Computed values

[G0W0@ωB97X-D3(BJ)//ωB97X-D3(BJ)] gaseous FeCpEt(CO), name: carbonyl(cyclopentadienyl)(ethyl)iron (remark: not checked against measurements; a ground state's spin is unsure): electron binding energy of occupied level 7, numbered downward from the highest with degenerate levels taken together = 13.1 eV, electron binding energy of occupied level 8, numbered downward from the highest with degenerate levels taken together = 13.3 eV, electron binding energy of occupied level 9, numbered downward from the highest with degenerate levels taken together = 13.4 eV, electron binding energy of occupied level 10, numbered downward from the highest with degenerate levels taken together = 14.0 eV, electron binding energy of occupied level 11, numbered downward from the highest with degenerate levels taken together = 14.4 eV, electron binding energy of occupied level 12, numbered downward from the highest with degenerate levels taken together = 15.0 eV
[r2SCAN+rVV10] α-cristobalite SiO2(101) slab bearing 4.9 single silanols (≡Si-OH) per square nanometer of surface, band of the antisymmetric B-O stretch of OH bonded to B (one mode per cell) at the reacting site before the step B-O-H* + Hf(NMe2)4 → B-O-Hf(NMe2)3* + HNMe2 (earlier: BCl3 binds at O-H and loses Cl as HCl, then H2O replaces the grafted group's Cl with OH, releasing HCl (twice)), slab model with a cell area of 1.6 nm² (remark: not checked against measurements): IR intensity per cell with the field normal to the surface = 8.0 km/mol
[r2SCAN+rVV10//rev-vdW-DF2] reaction Al(CH3CH(CH2)CH3)2(hfac)* → Al(CH3CH(CH2)CH3)(hfac)* + CH3CH(CH2)CH3* on Al/Cu-terminated η2-CuAl(001) (axes b < c < a), hfac: hexafluoroacetylacetonate (remark: the same calculation in rev-vdW-DF2 missed its lab check; an earlier saddle may be higher): energy barrier for the surface reaction from the adsorbed initial state = 0.16 eV, apparent activation energy relative to the gas-phase reactant = -3.12 eV
[HSE06 on r2SCAN geometries] amorphous In-Ga oxide (In:Ga = 1:1), O atom (bonded to 3 In and 1 Ga; 3.37 Å from the defect) at interstitial H (charge +1; as a hydroxyl; nearest metals In at 2.5 Å, Ga at 2.7 Å, In at 2.7 Å, In at 2.8 Å and Ga at 2.9 Å) (remark: such values missed their lab check; a learned potential made the glass): ¹⁷O quadrupolar coupling constant C_Q = 2.32 MHz
[PBEsol] Ru(0001) covered by a quarter monolayer of hcp-hollow O in a (2×2) structure, band of the Hf-Cl stretch of Cl bonded to Hf (one mode per cell) at the reacting site after the step HfCl4 → HfCl3* + Cl*, slab model with a cell area of 1.0 nm² (remark: the product may have lower forms): mean bond distance of the stretching bonds = 2.345 Å
[r2SCAN] amorphous In-Ga oxide (In:Ga = 2:1), O atom (bonded to 1 In and 2 Ga; to 2 In and 2 Ga without the defect; 2.50 Å from the defect) at an O vacancy holding one H (charge -1; as H on metal; the missing O was bonded to 2 In and 1 Ga; nearest metals Ga at 1.5 Å, In at 2.0 Å, In at 2.6 Å, In at 3.2 Å and Ga at 3.2 Å) (remark: such values missed their lab check; a learned potential made the glass; it may ionize in a larger cell; metals trap two of the electrons, and in HSE06 such forms are almost never as stable as charge +1; the sign means little, as η is near 1): ¹⁷O quadrupolar coupling constant C_Q = 3.89 MHz, EFG tensor asymmetry = 0.98
[r2SCAN+rVV10] single Bi atom adsorbed on W(100) (remark: this method missed its lab check on barriers; the slab's magnetism may be an artefact): hopping diffusion barrier E_hop along the lowest-barrier direction = 0.959 eV, activation energy for adatom hopping in the second easiest direction = 1.225 eV
[HSE06-D3(BJ)//r2SCAN+rVV10] dimerized Ge(100)-(2×1) with one terminal Ge-Br bond per dimer atom, etch step (*Ge)GeBr3 + HBr(g) → *GeH + GeBr4(g) (HBr breaking the last Ge-Ge back bond; once the site has reacted with 2 HBr), lateral cell size: 1.28 nm² (remark: includes the strain of a crowded layer; its k-points omit Γ, so the gap may be too wide; the saddle covers only a later part of the step): calculated electronic gap of the thin slab model at the TS geometry, counting surface states = 1.17 eV
[PW6B95-D3(BJ)//ωB97X-D3(BJ)] gas-phase reaction MoO2(acac)2 + SiH3NHSiH3 → MoO(N(SiH3)2)(acac)2(OH), second reactant: a molecular model of an imide bridge; surface modeled: silicon nitride; acac: acetylacetonate (remark: not checked against measurements; part of the path wasn't followed, so the barrier may be higher): Δ‡H at 298 K (singlet PES, referenced to separated reactants) = 116.9 kJ mol⁻¹
[r2SCAN+rVV10] isolated Y adatom on θ-TaN (0001) whose next N sites are all taken by NH (remark: this method missed its lab check on barriers; it has partly or wholly broken a bond of the surface; the program warned about an electronic state; the slab's magnetism may be an artefact; an idealized termination): hopping diffusion barrier E_hop along the lowest-barrier direction = 1.626 eV
[r2SCAN] hexagonal Os (space group P6_3/mmc), tensile loading in the [2-1-10] direction, uniaxial stress state: d(Os–Os) (most elongated Os–Os bond, tensile strain ε = 12.5%) = 3.080 Å, d(Os–Os) (most elongated Os–Os bond, tensile strain ε = 13.8%) = 3.115 Å, d(Os–Os) (most elongated Os–Os bond, tensile strain ε = 15%) = 3.149 Å
[optB86b-vdW] bilayer of GaSe-type In2SSe (Se-In-In-S from the bottom) on GaSe-type In2SSe (S-In-In-Se from the bottom) midway between AbbA BccB and AbbA CaaC stacking, site order: bottom to top, uppercase = anion (remark: not checked against measurements; sensitive to the choice of valence shells): ΔE vs. AbbA BccB stacking = 17.78 meV per unit cell, interlayer distance between facing atomic planes = 3.170 Å